Calculations on the reaction MoF6 → MoF5* + F* on H/Ru(0001) (θ = 1 ML, fcc hollows) (simulation cell cross-section 1.01 nm²) with r2SCAN+rVV10 (remark: the saddle may be that of another motion) yield a transition-state Bader charge of the reacting Ru atom of 0.30 e, a transition-state Bader charge of the reacting Mo atom of 2.81 e and a transition-state Bader charge of the reacting F atom of -0.65 e.